DFT results

When intermetallic LaIn3 [No. 221] is calculated with r2SCAN, the In 5p PDOS per atom integrated over occupied states is 1.8 and the centre of gravity of the occupied In 5p states with respect to the Fermi energy is -2.44 eV.
When O13P3RhSi2 [No. 150] is calculated with r2SCAN, the O 2p PDOS per atom integrated over occupied states is 4.9 and the O 2p-band center vs. VBM (occupied states) is -4.86 eV.
When C26H32N2NiO2S4 [No. 2] is calculated with r2SCAN+rVV10, the N 2p PDOS per atom integrated over occupied states is 3.5, the N 2p-band center vs. VBM (occupied states) is -4.18 eV, the H 1s PDOS per atom integrated over occupied states is 0.7, the H 1s-band center vs. VBM (occupied states) is -6.04 eV, the Ni 3d PDOS per atom integrated over occupied states is 8.8 and the Ni 3d-band center vs. VBM (occupied states) is -1.03 eV.
When intermetallic ScCuIn [No. 51] is calculated with r2SCAN, the In 5p PDOS per atom integrated over occupied states is 2.6 and the centre of gravity of the occupied In 5p states with respect to the Fermi energy is -2.87 eV.